DFT results

GaBN2 [Amm2] by r2SCAN+rVV10 (remark: doubtful: the cell and its end members may not have kept one structure) → mixing energy relative to BN and GaN in the P-6m2 structure 191.8 meV/atom
GaB2N3 [Amm2] by HSE06 (remark: doubtful: it includes the strain energy of another functional's geometry) → mixing energy relative to BN and GaN in the P-6m2 structure 101.7 meV/atom
Ga5BN6 [P-62m] by r2SCAN+rVV10 (remark: doubtful: the cell and its end members may not have kept one structure) → mixing energy relative to BN and GaN in the P-6m2 structure 124.4 meV/atom
GaB5N6 [P-62m] by LAK (remark: doubtful: it includes the strain energy of another functional's geometry) → mixing energy relative to BN and GaN in the P-6m2 structure 168.3 meV/atom